At the r2SCAN with hybrid band edges level, a GaN channel with an a-Ta0.9Al0.1O2.4 dielectric (remark: a learned potential made the glass; this method failed a lab check: barrier for electrons) shows a conduction band offset (CBO, the insulator relative to the semiconductor) of 1.315 eV.